Calculated properties

- Σ11 (113)[1-10] symmetric tilt grain boundary in fluorite NiSi2, pulled along its normal at 0 K with the lateral lattice held, 42-site bicrystal 3.8 Å across at its narrowest with boundaries 12 Å apart, 450 eV cutoff, strain counted from the clean bicrystal's length, tension positive: r²SCAN axial stress at an applied strain of 0% 0.1 GPa, axial stress at an applied strain of 3% 6.6 GPa, axial stress at an applied strain of 6% 11.9 GPa, axial stress at an applied strain of 9% 16.1 GPa, axial stress at an applied strain of 12% 19.0 GPa, axial stress at an applied strain of 12.75% 19.5 GPa
- Zn substituting for Cu at the Σ5 (310)[001] symmetric tilt grain boundary in fcc Cu, one Zn atom per 0.20 nm² of boundary, pulled along its normal at 0 K with the lateral lattice held, 40-site bicrystal 3.6 Å across at its narrowest with boundaries 12 Å apart, strain counted from the clean bicrystal's length, tension positive: PBEsol (remark: not fully relaxed) axial stress at an applied strain of 18% 12.2 GPa, axial stress at an applied strain of 21% 10.4 GPa
- Σ5 (210)[001] symmetric tilt grain boundary in L12 Al3Sc, pulled along its normal at 0 K with the lateral lattice held, 56-site bicrystal 4.1 Å across at its narrowest with boundaries 13 Å apart, 450 eV cutoff, strain counted from the clean bicrystal's length, tension positive: r²SCAN axial stress at an applied strain of 16.5% 12.9 GPa